DFT results

1. a-InGaZnO (In:Ga:Zn = 1:3:2), Ga atom (bonded to 4 O; 3.15 Å from the defect) at an O vacancy holding one H (charge +1; as H on metal; the missing O was bonded to 2 Ga and 1 Zn; nearest metals Ga at 1.8 Å, Zn at 2.0 Å, Ga at 2.8 Å, Zn at 3.3 Å and Ga at 3.5 Å): r²SCAN (remark: such values missed their lab check; a learned potential made the glass; includes a lasting rearrangement of the glass) ⁷¹Ga C_Q 13.6 MHz, η (EFG) 0.87
2. elementary step H2O(ads) + Cl(ads) → HCl(ads) + OH(ads) on D023-ZrAl3(110) (Al termination): r2SCAN+rVV10//rev-vdW-DF2 (remark: not checked against measurements) ΔE of reaction with adsorbates at infinite separation 0.53 eV
3. pristine W(110), C atom (in C2H5N; bonded to 2 H and N, and to 2 W of the surface) of the adsorbed product of the step NMe2* → MeN=CH2* + H* (earlier: NMe2 is adsorbed alone), adsorbed at an areal density of 0.88/nm²: r2SCAN on r2SCAN+rVV10 geometries (remark: the product may have lower forms) Bader charge on C in the ground state -0.19 e, Bader charge on C in the core-hole state, including the charge of the hole -0.91 e, change in adsorbate Bader electron population from the ground state to the core-hole state (overestimates electron transfer) 0.68
4. non-crystalline In2O3, In atom (neighbours O at 2.08, 2.17, 2.17 and 2.34 Å; H at 1.76 Å; nearest metal In at 2.99 Å; 1.76 Å from the defect) at an O vacancy with one H 2.1 Å away (charge -1; as H on metal; the missing O was bonded to 3 In; the metals nearest to the vacant site are In at 1.6 Å, In at 1.8 Å, In at 2.1 Å, In at 3.6 Å and In at 3.8 Å): r2SCAN ΔSCF (remark: not checked against measurements; a learned potential made the glass; it may ionize in a larger cell; metals trap two of the electrons, and in HSE06 such forms are almost never as stable as charge +1; without the cell's charged background, about 0.2 eV higher per unit of positive charge) In 3d binding energy relative to the average for indium in the defect-free film -0.03 eV
5. a-GaZnO (Ga:Zn = 1:1), O atom (bonded to 1 Ga and 2 Zn; 3.55 Å from the defect) at interstitial H (charge +1; as a hydroxyl; nearest metals Ga at 2.4 Å, Zn at 2.6 Å, Ga at 2.7 Å, Zn at 2.9 Å and Ga at 3.1 Å): LAK on r2SCAN geometries (remark: such values missed their lab check; a learned potential made the glass) ¹⁷O quadrupolar coupling constant C_Q 2.37 MHz
6. zinc-blende SiGe, vanadium in an interstitial position, an ordered alloy, charge +2, spin 3/2, about Td symmetry, nucleus: Si with 4 Ge at 2.39 to 2.47 Å and 1 V at 2.51 Å, 2.51 Å from the atom with the most spin, mean of 4 alike: DD-PBE0 on HSE06 geometries net unpaired spin inside the atomic Voronoi polyhedron 0.029 electrons
7. ZnTe, N substituting for Te, charge state -1, free-carrier scattering neglected, defect concentration 1 × 10²⁰ cm⁻³: r2SCAN + T-matrix and Boltzmann transport (remark: this method missed its lab check on dopants that give free carriers) mean inverse phonon lifetime at 0.5 THz from the defect mass difference alone 0.065 ns⁻¹, mean inverse phonon lifetime at 1 THz from the defect mass difference alone 1.1 ns⁻¹, mean inverse phonon lifetime at 1.5 THz from the defect mass difference alone 8.2 ns⁻¹, mean inverse phonon lifetime at 2 THz from the defect mass difference alone 31 ns⁻¹
8. reaction Rh(CH2CHCH2)(CO)2* → Rh(CH2CHCH)(CO)2* + H* on Si-terminated MnP-type RhSi(011) (axes b < a < c) precovered with 3.8 N(CH3)2 per nm², surface cell area 1.58 nm²: optB88-vdW//rev-vdW-DF2 (remark: the same calculation in rev-vdW-DF2 missed its lab check on clean surfaces' barriers) barrier height from the adsorbed reactant to the transition state 1.88 eV, apparent activation energy relative to the gas-phase reactant -0.27 eV, E_TS(covered) − E_TS(clean), both relative to the gas phase 1.06 eV
9. bare NiAl(110), ordered monolayer of the sulfonic acid C4H10O3S (R-SO3H → RSO3* + ½ H2, R = butyl), 3.46 molecules per nm², 2 per cell: optB88-vdW on rev-vdW-DF2 geometries (remark: not checked against measurements; noisy by about 0.05 eV) surface work function prior to functionalisation 4.89 eV
10. reaction of IrH(PF3)4 with HCl to form IrCl(PF3)4 and H2 in the gas phase: ωB97M-V//ωB97X-D3(BJ) (remark: this method missed its lab check on activation energies; a lower saddle may exist) enthalpy of activation at 298 K (singlet pathway, from separated reactants) 187.1 kJ mol⁻¹
11. α-quartz SiO2 (No. 154), H in an interstitial position next to Al substituting for Si, net spin moment: 1 μB for charge -1, 0 μB for charge -2: HSE06 (remark: one charge is never the lowest (negative U); the pair isn't bound at some charges; such values missed their lab check) Franck–Condon shift d_FC in charge state -1, from the geometry of charge state -2 2.49 eV, Franck–Condon shift d_FC in charge state -2, from the geometry of charge state -1 2.58 eV
12. W(NtBu)2(NMe2)2 adsorbed on Ge(100)-(2×1), with one H on each dimer atom, coverage 0.39 per nm², intact: rev-vdW-DF2//r2SCAN+rVV10 (remark: not checked against measurements) adsorption energy, defined as E(adsorbate/surface) − E(surface) − E(free adsorbate) -0.61 eV